formula; symmetry; method; volume increase per H atom [Å^3]
Sm2Pd2Cd; No. 127; r2SCAN meta-GGA; 2.9